First-principles data

crystal & space group & system & method & remark & result \\
\hline
I + Os system (two neutral atoms in free space) & - & lowest electronic state found, relative to the separate atoms & scalar-relativistic r2SCAN & not checked against measurements; lacks spin-orbit coupling, which matters here & interaction potential at an internuclear distance of 2 Å 0.401 eV; interaction potential at an internuclear distance of 2.2 Å -2.086 eV; interaction potential at an internuclear distance of 2.4 Å -2.758 eV \\
Lu-doped tetragonal (P42/nmc) ZrO₂ with Lu on 6.25% of cation sites and compensating vacancies on 1.56% of O sites & - & clamped to the polar phase's (111) plane at 0% biaxial strain, in its own lowest orientation, one quasi-random Zr30Lu2O63 cell & HSE06 on r2SCAN+rVV10 geometries & not checked against measurements & theoretical VBM–CBM gap (counting any defect levels) 5.59 eV \\
Ru_3 cluster on the clean m-ZrO₂(-111) surface & - & unreacted with the surface & r2SCAN+rVV10 & this method missed its lab check; its magnetic state differs between methods; the flat form isn't level & energy of the heaped or upright form less the flat-lying form -0.04 eV \\
Ne + I system (two neutral atoms in free space) & - & lowest electronic state found, relative to the separate atoms & scalar-relativistic CCSD(T) & not checked against measurements & interaction potential at an internuclear distance of 3 Å 0.045 eV \\
amorphous SiO₂ with 4.1 OH/nm² & - & reaction Si(OH)(OtBu)3 → C12H27O4Si* + H* (by O-H scission, opening one of the surface's Si-O bonds; Si(OH)(OtBu)3 = tris(tert-butoxy)(hydroxy)silane), 1.45 nm² cell & r2SCAN+rVV10 & not checked against measurements; one patch of a glass that a learned potential made; the slab has a lower form & E(adsorbed products) − E(separated reactants), with the surface annealed -1.61 eV \\
Mo on Te's site in free-standing monolayer 2H-MoTe2 & - & - & DFT-HSE06 & such sites, shapes and spins missed their lab check & overall spin moment when the charge is +2 0.0 μ_B; overall spin moment when the charge is +1 1 μ_B; overall spin moment when the charge is 0 0.0 μ_B; overall spin moment when the charge is -1 1 μ_B \\
cubic TiSrO₃ & Pm-3m & point defect H_O, with the pure elements as reservoirs & DFT-HSE06 & not checked against measurements & defect formation energy E^f for a mid-gap Fermi level 2.54 eV; preferred defect charge q with the electron chemical potential at mid-gap 1 e; defect formation energy at the valence band maximum (q = +1) 0.87 eV \\
Al₂Cu & I4/mcm & isolated [110] nanowire with a diameter of 0.8 nm, made, 30 atoms per repeat, as Al20Cu10 & DFT-r2SCAN & - & N_broken/N_bulk for bonds no longer than 3.06 Å in the ideal cut 30 %; fraction of undercoordinated atoms in the ideal bulk-cut structure 83 % \\
antipolar Pbca-HfO₂ with 3.12% of the host cations replaced by barium and 1.56% of the oxygen sites left vacant to compensate & - & clamped to the polar phase's (001) plane at +3% biaxial strain, in its own lowest orientation, one quasi-random Hf31BaO63 cell & HSE06 on r2SCAN+rVV10 geometries & not checked against measurements & theoretical VBM–CBM gap (counting any defect levels) 5.72 eV \\
gas-phase reaction Co(CH2CHCH2)(CO)3 → Co(CH2CHCH2)(CO)2 + CO & - & - & RPBE//PBE0-D3(BJ) & the same calculation in ωB97M-V missed its lab check & ΔH_rxn at 298 K 90.4 kJ mol⁻¹ \\
gas-phase reaction ScCl2(NiPr2) → ScCl2 + NiPr2 & - & - & CCSD(T)//PBE0-D3(BJ) & not checked against measurements & BDE at 298 K 405.8 kJ mol⁻¹ \\
V₆O₁₃ & C2/m & - & r2SCAN+rVV10//rev-vdW-DF2 & not checked against measurements; its phonons are doubtful; open d shells are described poorly without a U & harmonic formation free energy at 200 °C relative to solid V and gaseous O₂ at 1 bar -2.319 eV/atom; harmonic formation free energy at 300 °C relative to solid V and gaseous O₂ at 1 bar -2.256 eV/atom; harmonic formation free energy at 400 °C relative to solid V and gaseous O₂ at 1 bar -2.194 eV/atom \\
a-In–Ga–Zn–O with cation ratio In:Ga:Zn = 4:1:1 & - & O atom (of a hydroxyl; neighbours In at 2.16 Å (which has 6 O), Zn at 2.21 Å (5 O), In at 2.40 Å (5 O); H at 1.002 Å; 1.0 Å from the defect) at interstitial H (charge -1; as a hydroxyl; nearest metals In at 2.6 Å, In at 2.6 Å, Zn at 2.7 Å, In at 2.8 Å and In at 2.8 Å) & r2SCAN ΔSCF & a learned potential made the glass; metals trap two of the electrons, and in HSE06 such forms are almost never as stable as charge +1; without the cell's charged background, about 0.2 eV higher per unit of positive charge & O 1s chemical shift in binding energy, referenced to the average of all O sites in the defect-free film 0.43 eV \\
AlNbRu₂ & Fm-3m & r2SCAN structure & r2SCAN + Boltzmann transport with a constant mean free path & this method missed its lab check; its Fermi surface is small, so slight doping could change this greatly; it has a gap, or nearly one, in some functional, so may be no metal; the bands' parts of the mean Hall coefficient nearly cancel, so unequal scattering could change even its sign & effective carrier density derived from the magnitude of the averaged Hall coefficient at 295 K 0.338 ×10²² cm⁻³; Hall mobility per nm of mean free path at 295 K 0.828 cm² V⁻¹ s⁻¹ \\
reaction [Zr(OH)₂(H₂O)₆]²⁺ + C₄H₆O₆ ⇌ [Zr(C₄H₄O₆)(H₂O)₆]²⁺ + 2 H₂O in aqueous solution & - & ligand, in any protonation state: L-tartrate & PBE0-D3(BJ)/SMD//B3LYP-D4 with 12 explicit outer waters & not checked against measurements, and ωB97M-V/SMD's mean absolute error on binding constants is 1.8 log units & log10 equilibrium constant (25 °C) 10.3 \\
W atom occupying an Ir site in amorphous Ir₄₅Ta₅₅ & - & mean over sites & DFT-r2SCAN & this method missed its lab check; a learned potential made the glass; only 2 sites gave a value; sites were chosen for an easy hop of the host's atom & ΔE_a vs Ir self-diffusion, vacancy hop (barrier difference − binding) 0.04 eV \\